Calculated properties

formula & space group & system & theory & remark & top zone-centre optical mode [1/cm] \\
\hline
lanthanum tin selenide (La4SnSe3) & I4/mmm, no. 139 & - & HISS & without LO-TO splitting & 178 \\
intermetallic Zn3Sc2Os & P4/mmm, no. 123 & - & r²SCAN & without LO-TO splitting & 325 \\
ZrSn2S2Se4 & P3m1, no. 156 & -1.2% uniaxial strain along [0001] & HSE06+D3(BJ) & without LO-TO splitting & 338 \\
lanthanum cobalt iridium germanide (LaCoIrGe2) & I-4m2, no. 119 & - & PET-OMat-S (machine-learned potential) & without LO-TO splitting & 257 \\
lithium nickel phosphide (LiNi2P2) & I4/mmm, no. 139 & +4.5% biaxial strain in the (001) plane & HSE06 & without LO-TO splitting & 462 \\
rock-salt titanium(III) nitride & Fm-3m, no. 225 & -1% biaxial strain in the (111) plane & MEAM (force field) & without LO-TO splitting & 557 \\
francium cesium potassium bromide (Fr2CsK3Br6) & C2/m, no. 12 & - & r²SCAN & without LO-TO splitting & 117 \\
scandium oxide chloride & Pmmn, no. 59 & - & rev-vdW-DF2 & without LO-TO splitting & 577 \\